DFT results

Within LAK on r2SCAN geometries, a Zn atom (neighbours O at 1.88, 1.95, 2.05 and 2.12 Å; nearest metal In at 2.96 Å; 2.42 Å from the defect) at an O vacancy (charge +1; the missing O was bonded to 2 In and 2 Zn; nearest metals In at 1.9 Å, In at 2.2 Å, Zn at 2.4 Å, Zn at 3.1 Å and Zn at 3.6 Å) in reduced-density amorphous InGaZnO4 (ρ = 5.53 g cm⁻³) (remark: a learned potential made the glass; this form is never the stable one in HSE06) is found to have a s-channel spin population in the atom's projector augmented-wave sphere of 0.005 electrons, an α minus β p-electron population in the atom's PAW sphere of 0.003 electrons and a d-orbital spin population in the atom's PAW sphere of 0.006 electrons.
Within r2SCAN on r2SCAN+rVV10 geometries, a surface Cu atom (bonded to 12 Cu; 2.0 Å below the surface's top heavy atom; one of 16 alike) of bare Cu(111) surface is found to have a Bader charge on Cu in the ground state of 0.03 e and a QTAIM charge of Cu in the presence of the core hole, including the hole's charge of 0.56 e.
gaseous Hf(OMe)4(CO)⁺ (doublet, cation of: carbonyltetramethoxohafnium) was studied in ωB97X-D3(BJ), where its Hirshfeld charge q(Hf) equals 0.83 e, its lowest Hirshfeld charge on a single methoxo ligand equals -0.15 e, its highest net Hirshfeld charge of any OCH3 ligand equals 0.33 e, its Hirshfeld charge on the CO ligand equals 0.25 e, its Hirshfeld spin on Hf equals 0.01 and its minimum spin population on one MeO ligand (Hirshfeld) equals 0.00.
Within r2SCAN + a Boltzmann size-effect model, rock-salt TiC (Fm-3m, cubic) (orientation-averaged, single crystal, diffuse surface scattering (p = 0)) (remark: not checked against measurements; its bulk resistivity comes from a calculation that missed its lab check) is found to have a thin-film resistivity at 295 K and 5 nm thickness of 33.0 μΩ-cm, a thin-film resistivity at 295 K and 10 nm thickness of 23.0 μΩ-cm, a thin-film resistivity at 295 K and 20 nm thickness of 17.3 μΩ-cm and a thin-film resistivity at 295 K and 50 nm thickness of 13.7 μΩ-cm.
Within ωB97X-D3(BJ), an intermediate formed when RhCl(CO)2 undergoes gas-phase ligand exchange with Zn(C2H5)2 to yield Rh(C2H5)(CO)2 and Zn(C2H5)Cl (spin singlet, original and newly formed bonds coexisting) is found to have a d(Zn–Cl) for the bond formed by the reaction of 2.34 Å and a Mayer bond order (MBO) of the Zn–Cl bond created during the reaction of 0.60.
Within B3LYP-D4/C-PCM, the aqueous cleavage of the Ga-O bond of Ga(OH)2(H2O)-OIn(OH)2(H2O) (a cluster model of an oxide of In, Ga, Zn or Sn, such as IGZO or ITO) by H2O2 (keeping its O-O bond) (3 further explicit waters, etchant at 1 mol/L, a path on which the metal first binds the new group) (remark: this method missed its lab check; the metal has fewer neighbors than in many solids, so may react far more easily than its film; the metal may hold too few waters; ωB97M-V's barriers on metals are below measured ones; forms with a further bridge, which can be much lower, were left out) is found to have a Gibbs free energy rise ΔG (25 °C, between the two barrier-defining points of ωB97M-V) of 43.2 kJ mol⁻¹.
Within r2SCAN-D4//ωB97X-D3(BJ), the electron-induced loss of a singly charged fluorine cation from gas-phase OsF4 leaving neutral OsF3 and 2 free electrons (remark: not checked against measurements; a ground state's spin is unsure) is found to have a 0 K thermochemical threshold energy of 22.00 eV.
An O atom (bonded to 3 Ga; 2.89 Å from the defect) at interstitial H (charge +1; as a hydroxyl; nearest metals Ga at 2.4 Å, Ga at 2.7 Å, In at 2.7 Å, Zn at 2.8 Å and Ga at 2.9 Å) in amorphous oxide with a metal composition of In:Ga:Zn = 2:3:1 was studied in LAK on r2SCAN geometries (remark: such values missed their lab check; a learned potential made the glass), where its oxygen-17 quadrupolar coupling C_Q equals 4.49 MHz.
an antiparallel PtSe2 homobilayer with the stacking sequence AbC AcB (under -4% biaxial strain, stacking listed bottom to top, anions in uppercase) was studied in HSE06-D3(BJ) on r2SCAN+rVV10 geometries (remark: not checked against measurements), where its electrostatic potential jump from the vacuum below to the vacuum above equals 65.6 mV.
perovskite SrTiO3 with 2 In for Ti and 1 O vacancy in 8 formula units (lowest arrangement found, stress-free, space group P1, pseudocubic axes a ≤ b ≤ c) was studied in r2SCAN+rVV10 (remark: not checked against measurements; the cell is polar, so this may be a frozen ferroelectric's response; omits the quantum motion that keeps real SrTiO3 non-polar; includes local shifts around the defects), where its formal-charge ionic polarization equals 10.4 μC cm⁻².
H solute at an asymmetric Σ75 (3 -4 0)/(2 -11 10) boundary (θ = 52.2°) in BCC Mo (lowest-energy structure located, 5.37 solutes per nm²) was studied in r2SCAN + Landauer transport (remark: this method missed its lab check on pure metals' clean boundaries; a lower structure may exist), where its solute-induced increase in specific grain boundary resistance equals 0.071 fΩ m², its specific resistance equals 1.02 fΩ m², its average reflection probability R for electrons incident from the (3 -4 0) grain equals 54.8 %, its average reflection probability R for electrons incident from the (2 -11 10) grain equals 54.1 % and its Landauer conductance divided by cross-sectional area equals 0.5363 ×10¹⁵ S/m².
Within r2SCAN+rVV10, wurtzite AlN with Gd on 16.7% of the cation sites ((0001) film at -2% biaxial strain, one quasi-random Al40Gd8N48 cell, single domain) (remark: not checked against measurements) is found to have an elastic constant C11 of 335 GPa, an elastic constant C12 of 158 GPa, an elastic constant C13 of 121 GPa, an elastic constant C33 of 337 GPa and an elastic constant C44 of 81 GPa.